Crystal & System & Method & Remark & per-cell infrared absorption intensity for light polarized normal to the surface [km/mol] \\
\hline
amorphous SiO$_{2}$ with 4.1 OH/nm² & band of the Si-O stretch of OH bonded to Si (the lower in wavenumber of 2 such; one mode per cell) at the reacting site before the step O-H* + O-Ru(EtCp)* → (O)2Ru* + EtCpH (earlier: Ru(EtCp)(dmpd) binds at O-H and loses dmpd as Hdmpd; dmpd = 2,4-dimethylpentadienyl), 1.5 nm² cell & rev-vdW-DF2 & not checked against measurements; one small patch, and a learned potential made the glass & 17 \\